{"compound": "amorphous In-Ga oxide (In:Ga = 1:1)", "system": "O atom (bonded to 2 In and 1 Ga at 1.82 to 2.15 Å), defect-free, quenched sample 6", "method": "r2SCAN with semicore states", "remark": "such values missed their lab check; a learned potential made the glass", "C_Q(¹⁷O) [MHz]": 5.20}
{"compound": "bare amorphous HfO2", "system": "etch step *HfBr3 + HBr(g) → *HfBr3-Br + H (on 1 O), where Br is shared with Hf and Hf (HBr splitting its H-Br bond; once the site has reacted with 3 HBr), 1.19 nm² cell", "method": "rev-vdW-DF2//r2SCAN+rVV10", "remark": "not checked against measurements; a higher saddle may lie on the way; a lower path may exist; a surface atom is also pulled from its site; one patch of a glass that a learned potential made; other bonds change too; the product isn't quite the equation's; the saddle covers only a later part of the step; the saddle covers only part of the step; the saddle may be that of another motion", "activation energy of the reverse reaction [eV]": 0.71}
{"compound": "the reaction Me-amd* → CH3NC(CH3)NCH2* + H* on Ru(10-15) precovered with 23.6 B per nm²", "system": "1.35 nm² cell, Me-amd: N,N'-dimethylacetamidinate", "method": "RPBE//rev-vdW-DF2", "remark": "the barrier may be far too high, as the path may not begin at the reactant's lowest pose; the surface itself rearranges; the search may have missed a lower arrangement of the layer; the barrier may be too low, as DFT didn't follow the whole path", "ΔEa,app (covered − clean), with gas-phase reference states [eV]": -0.31}
{"compound": "rocksalt PbSe", "system": "copper substituting for lead (CuPb), each chemical potential set to the energy per atom of the pure element", "method": "r2SCAN+rVV10 with HSE06 band edges", "remark": "not checked against measurements", "formation energy for EF in the middle of the band gap [eV]": 1.46, "most stable charge state with the Fermi level at midgap [e]": -1}
{"compound": "β-ZrF4(-111)", "system": "ligand transfer F* + AlCl(CH3)2 → CH3* + AlFCl(CH3), which hands CH3 to a top Zr atom (originally bonded to 6 F), 1.80 nm² cell", "method": "rev-vdW-DF2//r2SCAN+rVV10", "remark": "not checked against measurements", "energy of the most stable bound state found, relative to the separated reactants [eV]": -1.27, "energy of the separated products relative to the most strongly bound state found [eV]": 1.79}
{"compound": "a-Ga-Zn-O (cation ratio Ga:Zn = 1:1)", "system": "O atom (bonded to 2 Ga and 2 Zn; 3.92 Å from the defect) at an O vacancy holding two H (charge 0; as two H on metals; the missing O was bonded to 2 Ga and 1 Zn; nearest metals Ga at 1.8 Å, Ga at 1.9 Å, Zn at 2.4 Å, Zn at 2.6 Å and Ga at 3.4 Å)", "method": "r2SCAN", "remark": "not checked against measurements; a learned potential made the glass; includes a lasting rearrangement of the glass; with the core hole its sign may differ", "initial-state O 1s core-level binding energy shift relative to the O average in the defect-free film [eV]": 0.21, "initial-state ΔBE(O 1s) vs. the same atom without the defect [eV]": 0.11}
{"compound": "α-Ga2O3", "space_group": "R-3c", "system": "interstitial Ag, in the growth that favours it most, with chemical potentials relative to the elements of 0 eV for Ag", "method": "r2SCAN with HSE06 band edges + a hydrogenic model with r2SCAN's band mass", "remark": "a lower state may be missing; not checked against measurements", "E_f(q = 0, EF = E_VBM) [eV]": 7.63}
{"compound": "the third transition state in the aqueous oxidation of the Si-As bond of SiH2(OH)-AsH2 (a cluster model of arsenic-doped silicon) by H2O2 with HCl", "system": "3 further explicit waters, etchant at 1 mol/L, its parts already together, multistep oxidation; at this point: As-O forms, Si-As breaks, O-O breaks and H transfer", "method": "B3LYP-D4/C-PCM", "r(Si–As_leaving) [angstrom]": 2.482, "magnitude of the imaginary frequency ν‡ [cm^-1]": 325}